Computed values

W2ZrMoTe8 [No. 6] by r²SCAN+D3(BJ)+SOC (remark: doubtful: it includes the strain energy of another functional's geometry) -> enthalpy of formation -0.27 eV atom⁻¹
PtSeTe [No. 156] by PBE+D3(BJ) -> enthalpy of formation -0.38 eV atom⁻¹
TiTaSi2 [P-6m2] by vdW-DF-cx (remark: doubtful: it includes the strain energy of another functional's geometry) -> enthalpy of formation -0.42 eV atom⁻¹
HfSiN2O [No. 9] by LDA -> enthalpy of formation -2.16 eV atom⁻¹
Hf2Te3Se [P3m1] by PBE+D3(BJ) -> enthalpy of formation -0.94 eV atom⁻¹
BaSr2Ti2SnO9 [No. 156] by PBE -> enthalpy of formation -2.83 eV atom⁻¹
CoNiGeSi [No. 26] by SevenNet-l3i5 (machine-learned potential) -> enthalpy of formation -0.42 eV atom⁻¹
InAlBAs3 [No. 156] by WC (remark: doubtful: it includes the strain energy of another functional's geometry) -> enthalpy of formation 0.02 eV atom⁻¹